Relaxed structures from a DFT study of the aqueous cleavage of the Si-N bond of Si(OH)3-NHSiH3 (a cluster model of silicon nitride) by OH⁻; 1 further explicit water

They can include metastable forms and fragments. Learned potentials proposed many of the starting structures.

The reactants' complex (10 H, 1 N, 5 O and 2 Si atoms, charge -1, singlet), relaxed in B3LYP-D4 in a continuum of water:
18
pbc="F F F"
O 0.065 -0.111 -3.072
Si 0.156 -0.046 -1.402
O 0.424 1.394 -0.795
O 1.377 -1.153 -1.176
N -1.322 -0.665 -0.731
Si -2.296 0.091 0.471
O 1.473 1.484 1.557
O 2.039 -1.173 1.527
H -0.641 0.419 -3.468
H 1.066 1.485 0.615
H 1.357 -1.621 2.05
H -1.621 -1.595 -1.025
H -2.83 1.41 0.036
H -3.451 -0.801 0.758
H -1.575 0.329 1.751
H 2.281 2.013 1.492
H 1.643 -1.257 -0.233
H 1.856 -0.202 1.643

The products' complex (10 H, 1 N, 5 O and 2 Si atoms, charge -1, singlet), relaxed in B3LYP-D4 in a continuum of water:
18
pbc="F F F"
O 2.329 -0.985 0.309
Si 1.869 0.413 -0.482
O 3.322 1.204 -0.727
O 1.101 1.297 0.686
N -1.551 0.466 0.985
Si -1.609 -1.184 1.528
O 1.042 0.167 -1.805
O -1.522 0.538 -2.041
H 2.615 -1.713 -0.262
H 3.288 1.956 -1.335
H 0.154 1.033 0.851
H -1.774 0.601 -0.011
H -2.978 -1.766 1.609
H -1.003 -1.259 2.88
H -0.817 -1.993 0.571
H -0.522 0.378 -1.943
H -1.88 -0.303 -2.358
H -2.063 1.15 1.544

An intermediate (10 H, 1 N, 5 O and 2 Si atoms, charge -1, singlet), relaxed in B3LYP-D4 in a continuum of water:
18
pbc="F F F"
O -0.644 0.957 -0.383
Si -0.909 -0.554 0.573
O -1.285 -2.008 1.509
O -2.012 0.319 1.535
N 0.795 -0.583 0.978
Si 1.989 0.518 0.423
O -1.404 -1.336 -0.859
O -0.054 1.285 -2.964
H -0.837 1.767 0.108
H -0.921 -2.812 1.116
H -2.396 -0.234 2.231
H -1.342 -0.762 -1.634
H 1.788 1.931 0.848
H 3.288 0.083 1.021
H 2.196 0.532 -1.051
H 1.118 -1.336 1.583
H -0.253 1.18 -1.992
H 0.883 1.053 -3.042

An intermediate (10 H, 1 N, 5 O and 2 Si atoms, charge -1, singlet), relaxed in B3LYP-D4 in a continuum of water:
18
pbc="F F F"
O 0.023 1.052 -1.636
Si -0.696 0.357 -0.278
O 0.201 0.047 1.083
O -1.472 1.786 0.277
N 0.229 -1.379 -1.009
Si 1.971 -1.528 -0.646
O -2.104 -0.519 -0.578
O -0.276 2.004 2.671
H -0.144 2.005 -1.667
H 0.064 0.772 1.805
H -1.162 2.02 1.196
H -0.286 -2.166 -0.601
H 2.122 -2.174 0.673
H 2.616 -0.202 -0.688
H 2.588 -2.392 -1.684
H -2.889 -0.01 -0.327
H -0.827 1.75 3.425
H 0.043 -1.425 -2.016
